{"formula": "reaction MoO2(acac)2* + O* → MoO2(CH3C(O)CC(CH3)O)(acac)* + OH* on Mo(110)", "case": "acac: acetylacetonate", "xc": "RPBE//rev-vdW-DF2", "ETS − EIS, with the reactants adsorbed separately as the initial state [eV]": 1.25}